low-density non-crystalline InGaZnO4 (mass density 4.75 g/cm³), O atom (bonded to 2 Ga and 1 Zn at 1.83 to 1.91 Å), defect-free, quenched sample 7 by r2SCAN with semicore states (remark: such values missed their lab check; a learned potential made the glass) -> quadrupole coupling C_Q of ¹⁷O 4.80 MHz